DFT results

According to PBE+D3(BJ), As substituting for O (next to 3 W) in WVO4 [P-6m2] (1 in 16) has a ΔE$_{sub}$ of 4.44 eV.
According to PET-OMAD-S (machine-learned potential), an In$_{Pb}$ center (site 1 of 4) in Pb$_{6}$S$_{5}$Se [P2/m] (1 out of 12) has a ΔE$_{sub}$ of 0.29 eV.
According to DFT (PBEsol), Rb substituting for K in KO3Cl phase II [R3m] (1 in 7) has a ΔE$_{sub}$ of -0.02 eV.
According to r2SCAN meta-GGA, Ba substituting for Ca in CaPtSi3 [I4mm] (1 in 5) has a ΔE$_{sub}$ of 0.38 eV.
At the DFT (PBEsol) level, an As$_{Ge}$ center in WGeSi [I4mm] (1 out of 9) shows a ΔE$_{sub}$ of 0.44 eV.
According to r²SCAN+rVV10, As substituting for Ge in Si4GeC3 [P-43m] (1 in 4) (remark: doubtful: it includes the strain energy of another functional's geometry) has a ΔE$_{sub}$ of -1.55 eV.
At the DFT (PBE) level, an Ag$_{Cu}$ center in PtCuAl$_{4}$ [P4/mmm] (1 out of 4) (remark: doubtful: it includes the strain energy of another functional's geometry) shows a ΔE$_{sub}$ of 0.44 eV.
According to DFT (PBEsol), a Zn$_{Al}$ center in RhCuAl$_{2}$ [P4/mmm] (1 out of 16) has a ΔE$_{sub}$ of 0.63 eV.